- TaNbO4 (Pmmm): DFT (PBE) (remark: doubtful: it includes the strain energy of another functional's geometry) formation energy -2.55 eV per atom
- ordered Ga0.5Al0.5P (No. 156), V_{Al}^{0}, supercell size: 36 atoms, reference: pure elements: DFT (PBEsol) formation energy 4.85 eV
- Al6As3SbP2 (010) (No. 8), thickness t = 12.1 Å: DFT (PBEsol) electron affinity 4.48 eV
- HfTiSn2S5Se3 (Pm): rev-vdW-DF2 volume 23.2 Å³ per atom